First-principles data

formula, space group, system, functional, remark, result
H-terminated Ge(100)-(2×1) (one H per dimer atom), -, "etch step (*Ge)2(*GeH)Ge• + CH3F(g) → (*Ge)2(*GeH)GeF + CH3(g) (the dangling bond taking F from CH3F), cell area 1.28 nm²", RPBE//r2SCAN+rVV10, r2SCAN+rVV10 missed its lab check on barriers; semilocal DFT tends to lower or remove radicals' barriers, "ΔE‡ relative to the adsorbed reactants 0.82 eV; ETS (relative to separated reactants) 0.96 eV; energy barrier for the back reaction from the adsorbed product complex 0.58 eV; overall activation energy (maximum energy rise from any state to any later state, desorption included) 0.96 eV"
monoclinic hafnium oxide, -, "W atom occupying a Hf lattice site adjacent to a Lu atom occupying a Hf lattice site (WHf–LuHf), charge 0, spin 1/2, about C1 symmetry, nucleus: Hf with 7 O at 2.04 to 2.23 Å, 3.41 Å from the atom with the most spin", HSE, hardly checked against measurements for such a metal; the isotropic part lacks core polarization, smallest-magnitude principal value of the ¹⁷⁷Hf hyperfine tensor 25.0 MHz; intermediate-magnitude principal value of the ¹⁷⁷Hf hyperfine tensor 25.8 MHz; ¹⁷⁷Hf A-tensor eigenvalue of largest magnitude 28.3 MHz
a free-standing (100) film of 6 cation layers cut from polar orthorhombic (Pca21) ZrO2, -, "polar axis c, 1×2 cell, bare, doped with 1 Nb for Zr and 1 N for O per 51 Å² cell, dopants in the middle layers", one-shot HSE06 on r2SCAN+rVV10 orbitals and geometries, not checked against measurements; the doped film is only metastable, Nb doping energy relative to monoclinic NbON as reactant and monoclinic ZrO2 as product 0.509 eV per Nb
B substituting for Ta in amorphous TaB2, -, arithmetic mean over sites, PBEsol on r2SCAN geometries, not checked against measurements; a learned potential made the glass; some hops differ from the host atom's; only 2 sites gave a value; sites were chosen for an easy hop of the host's atom, activation energy of the vacancy hop relative to that of Ta itself (difference in barriers minus vacancy binding) -2.16 eV
a Ge dangling bond (backed by two Ge and one O) with Sb in place of the Ge near the interface of GeO2 on Ge(001), -, 0.8 Å into the Ge from interface 1, HSE, one site in one model; shallow levels aren't counted, most stable charge state over the full Ge bandgap 0.00 e
InAl3P4, P-43m, "Li on Al's site, an ordered alloy", DD-RSH-CAM, -, "shortest Li–P separation, defect charge -1 2.38 Å; distance of the Li atom from the lattice site, charge -1 0.08 Å; shortest Li–P separation, defect charge -2 2.41 Å; distance of the Li atom from the lattice site, charge -2 0.01 Å"
low-k organosilicate glass (SiCOH) with a 1:1 CH3:Si ratio (Si22C22O33H66 supercell), -, "reaction Si-CH3 + CH3OH → Si-OCH3 + CH4 of one molecule with one Si-CH3 bond, single typical site: bond length 1.84 Å, Si under attack with 3 O and 1 C neighbors, departing C with 3 H and 1 Si neighbors and angles to the bond of 110°, 111° and 112°", rev-vdW-DF2 on r2SCAN+rVV10 geometries, the same calculation in r2SCAN+rVV10 missed its lab check on reaction energies; the glass is a bond-switching model, E(reacted glass) + E(gas-phase by-product) − E(pristine glass) − E(gas-phase reactant) -1.10 eV
InAlP2 (P-4m2) with C on 1.56% of the P sites (3.4×10²⁰ cm⁻³), -, "ordered alloy, periodic array of neutral dopants, at the undoped r2SCAN lattice, no spin-orbit coupling", r²SCAN, the same calculation in HSE06 missed its lab check, hole conductivity effective mass 0.600 mₑ; unscreened plasma frequency 0.884 eV
interstitial H near the interface of SiO2 on Si0.75Ge0.25(001) strained to Si, -, "1.0 Å into the amorphous SiO2 from interface 2, bonded to 1 O at charge +1, bonded to 1 Si at charge -1", HSE, one site in one model, "total spin magnetisation in charge state -1 0.00 Bohr magnetons; shortest bond distance from the H atom, to a neighbouring Si, charge state -1 1.552 Å; Q(H) from IAO analysis, charge state -1 -0.21 e"
"Si(OSiH3)2(SiH3)-H + OH⁻ + N(CH3)4⁺ (aq), Si-H bond cleavage (Si native oxide cluster model)", -, "associative mechanism, not the lowest pathway located, 3 additional explicit waters, preformed etchant complex at 1 mol/L", r2SCAN-D4/SMD//B3LYP-D4, this method missed its lab check, Gibbs free energy barrier at 25 °C (largest rise from the reactants or any preceding minimum) 30.5 kJ mol⁻¹
SiGe (F-43m) with Zn replacing 3.12% of the Si atoms (7.3×10²⁰ cm⁻³), -, "ordered-alloy model without spin-orbit coupling, periodic arrangement of neutral dopant atoms, undoped bulk r2SCAN cell dimensions", TASK on r2SCAN geometries, not checked against measurements, "VBM energy of the doped crystal relative to the pristine VBM, after alignment at the host cores 0.280 eV; remaining spectral weight at the top of the valence band 84 %; proportion of the VBM wavefunction residing on Zn 5.8 %; conduction-band shift ΔEc relative to the undoped crystal, aligned at the host cores 0.091 eV; conduction-band-edge spectral weight after doping 98 %; percentage contribution of zinc to the conduction band minimum (CBM) 0.6 %"
silicon–oxygen bond rupture by F⁻ in water for the SiF3–OHf(OH)3 cluster representing hafnium silicate, -, "microsolvated by 3 extra waters, 1 mol/L etchant, associative route", r2SCAN-D4/SMD//B3LYP-D4, "this method missed its lab check; includes the metal's uptake of water; the metal may hold too few waters; forms with a further bridge, which can be much lower, were left out", "Gibbs energy change ΔG for forming the prereaction complex from the separated reactants at 25 °C -46.8 kJ mol⁻¹; relative Gibbs energy of TS1 (Si-F formation, 25 °C, separated reactants taken as zero) -37.9 kJ mol⁻¹; ΔG for forming the first intermediate, an adduct, from the separate reactants at 25 °C -58.8 kJ mol⁻¹; free energy of the second transition state (2 hydrogen transfers) with respect to the isolated reactants at 25 °C -28.3 kJ mol⁻¹; G(INT2, adduct) − G(separated reactants) at 25 °C -39.4 kJ mol⁻¹; free energy of the third transition state (Si–O bond forming, hydrogen transfer) with respect to the isolated reactants at 25 °C -20.5 kJ mol⁻¹"